First-principles data

PBE0-D3(BJ)//ωB97X-D3(BJ) predicts that SiBr₂I → SiBrI + Br (gas phase) (remark: not checked against measurements) has a bond dissociation energy at 0 K of 2.41 eV.
B2GP-PLYP-D3(BJ)//ωB97X-D3(BJ) predicts that SO₂(OH) → SO(OH) + O (gas phase) (remark: not checked against measurements) has a bond dissociation energy at 0 K of 3.68 eV.
PBE0-D3(BJ)//ωB97X-D3(BJ) predicts that the gas-phase dissociation BMe3(OH2) → BMe2(OH2) + CH3 (remark: not checked against measurements) has a bond dissociation energy at 0 K of 4.11 eV.
PBE0-D3(BJ)//ωB97X-D3(BJ) predicts that the gas-phase dissociation InMeCl2 → InMeCl + Cl (remark: not checked against measurements) has a bond dissociation energy at 0 K of 3.88 eV.
ωB97M-V//ωB97X-D3(BJ) predicts that the gas-phase dissociation Ti(NH2)2(NMe2) → Ti(NH2)2 + NMe2 (remark: not checked against measurements) has a bond dissociation energy at 0 K of 3.54 eV.
CCSD(T)//ωB97X-D3(BJ) gives vapor-phase AlCl₃(PH₃) splitting into neutral AlCl₃ and PH₃ fragments (remark: not checked against measurements) a bond dissociation energy at 0 K of 0.76 eV.
ωB97M-V//ωB97X-D3(BJ) predicts that the gas-phase dissociation N2H2 → N2H + H (parent molecule: diazene) (remark: not checked against measurements) has a bond dissociation energy at 0 K of 2.64 eV.
B2GP-PLYP-D3(BJ)//ωB97X-D3(BJ) gives BBr₃(CO) → BBr₂(CO) + Br (gas phase) (remark: not checked against measurements) a bond dissociation energy at 0 K of 2.71 eV.